{"formula": "RbSm3F10", "sg": "Fm-3m", "xc": "r2SCAN meta-GGA", "mean Rb Bader volume [Å³]": 24.5, "mean Sm Bader volume [Å³]": 14.4, "mean F Bader volume [Å³]": 14.0}